Computed values

Ba₂AgSb (Fm-3m, #225), under biaxial strain of +3% in the (001) plane by TPSS -> mean atomic volume 37.9 A^3/atom
In₂GaAlSb₄ (P-4m2, #115) by B3PW91 -> theoretical E_g (direct) 1.062 eV
SiGe₇ (Cm, #8) by GGA-PBE -> mean atomic volume 23.4 A^3/atom
ZrBeSi (P6₃/mmc, #194), under biaxial strain of -2% in the (11-20) plane by PET-MAD-S 1.6 (machine-learned potential) -> strain energy 10.72 meV/atom, half-trace of the in-plane stress tensor (compression negative) -6.181 GPa
Fe₇Co₄Ni₃ (P4/mmm, #123) by GGA-PBEsol -> mean atomic volume 11.0 A^3/atom
Sn₄S₅Se₃ (P3m1, #156) by PET-OMat-S+D3(BJ) (machine-learned potential) (remark: without LO-TO splitting) -> highest-frequency Γ mode without LO–TO splitting 341 1/cm
CsCu₄As₃ (P4/mmm, #123) by r2SCAN meta-GGA -> ΔE_f -0.16 eV/atom
MoS₃ (molybdenum trisulfide), freestanding sheet by r2SCAN meta-GGA (remark: doubtful: the cells may differ in a second way, such as a distortion that only some of them made, so their differences needn't come from the stated change) -> theoretical VBM–CBM gap 1.34 eV
Sr₃Ti₂SnO₉ (P4/mmm, #123), under biaxial strain of +1.5% in the (001) plane by rigid-ion Morse (force field) -> mean atomic volume 12.8 A^3/atom
HgZn₅Te₆ (Cm, #8) by r2SCAN meta-GGA -> theoretical E_g (direct) 1.297 eV
KNaNiF₄ (Fmm2, #42), under biaxial strain of +2% in the (110) plane by PW91 -> largest local magnetic moment (spin contribution) 1.587 μB
TaNbRu₂ (P4/mmm, #123), under biaxial strain of -1.2% in the (001) plane by GGA-PBE -> mean atomic volume 15.9 A^3/atom